First-principles data

Q: What does DFT-r2SCAN give for a Zn atom (bonded to 4 O; 2.40 Å from the defect) at interstitial H (charge +1; as a hydroxyl; nearest metals Zn at 2.4 Å, Zn at 2.5 Å, Zn at 2.5 Å, Zn at 2.6 Å and Zn at 2.8 Å) in amorphous gallium-zinc oxide (1:5 Ga:Zn) (remark: such values missed their lab check; a learned potential made the glass; includes a lasting rearrangement of the glass)?
A: The quadrupole coupling C_Q of ⁶⁷Zn is 28.5 MHz and the field-gradient asymmetry η is 0.55.

Q: What does LAK on r2SCAN geometries give for a Zn atom (neighbours O at 1.83, 1.85 and 1.94 Å; nearest metal Zn at 2.86 Å; 2.7 Å from the defect) at an O vacancy (charge +2; the missing O was bonded to 1 Ga and 3 Zn; nearest metals Zn at 2.3 Å, Zn at 2.4 Å, Zn at 2.7 Å, Ga at 3.0 Å and Ga at 3.5 Å) in amorphous gallium-zinc oxide (1:2 Ga:Zn) (remark: such values missed their lab check; a learned potential made the glass)?
A: The quadrupole coupling C_Q of ⁶⁷Zn is 59.0 MHz and the field-gradient asymmetry η is 0.36.

Task: estimate the DFT-r2SCAN result for a Zn atom (with a share of the trapped electrons; neighbours O at 1.93, 2.00 and 2.05 Å; nearest metal Zn at 2.43 Å; 4.16 Å from the defect) at interstitial H (charge -1; as a hydroxyl; nearest metals Zn at 2.4 Å, Zn at 2.4 Å, Zn at 2.5 Å, Zn at 2.6 Å and Zn at 2.6 Å) in amorphous In-Zn oxide (In:Zn = 1:5) (remark: such values missed their lab check; a learned potential made the glass; it may ionize in a larger cell; metals trap two of the electrons, and in HSE06 such forms are almost never as stable as charge +1; includes a lasting rearrangement of the glass).
Answer: quadrupole coupling C_Q of ⁶⁷Zn -16.6 MHz and field-gradient asymmetry η 0.71